| Compound | Case | Functional | Wiberg bond order (WBO) of the gallium–phosphorus bond to the leaving group | IAO partial charge of the central Ga [e] | net atomic charge of the leaving P from IAO population analysis [e] |
|---|---|---|---|---|---|
| the third transition state in the aqueous cleavage of the Ga-P bond of Ga(OH)2(H2O)-PH2 (a cluster model of GaP) by HF | no further explicit waters, etchant at 1 mol/L, a path on which the metal first binds the new group; at this point: Ga-P breaks | ωB97M-V/SMD//B3LYP-D4 | 0.05 | 1.43 | 0.05 |
| first intermediate of oxidative wet etching of GaP by H2O2, modelled as aqueous oxidation of the Ga-P bond of the cluster Ga(OH)2(H2O)-PH2 | no further explicit waters, etchant at 1 mol/L, multistep oxidation; at this point: with the bond whole and a new group other than water on the metal | ωB97M-V/SMD//B3LYP-D4 | 0.96 | 1.10 | -0.21 |